Formula	Theory	Remark	E_m of the Al interstitial/interstitialcy along [11-1] [eV]
Al diffusion along the Σ3 (112)[1-10] symmetric tilt grain boundary in fcc Ir	PBEsol	the same calculation in r2SCAN missed its lab check; may depend on the cell's width	3.04